{"compound": "tetragonal ClMgP3Zr2", "space_group": "P4/mmm, No. 123", "method": "MACE-MPA-0 (machine-learned potential)", "frequency of the lowest Γ-point optical mode (negative values denote imaginary frequencies) [cm⁻¹]": 57.20}
{"compound": "cubic FePdV6", "space_group": "Pm-3, No. 200", "method": "SevenNet-l3i5 (machine-learned potential)", "frequency of the lowest Γ-point optical mode (negative values denote imaginary frequencies) [cm⁻¹]": 144.1}
{"compound": "hexagonal AgK5Te3", "space_group": "P-62m, No. 189", "method": "PET-MAD-S 1.6 (machine-learned potential)", "frequency of the lowest Γ-point optical mode (negative values denote imaginary frequencies) [cm⁻¹]": 34.08}
{"compound": "zinc-blende gallium(III) arsenide", "system": "-1.5% biaxial strain in the (001) plane", "method": "PBE+D3(BJ)", "frequency of the lowest Γ-point optical mode (negative values denote imaginary frequencies) [cm⁻¹]": 276.5}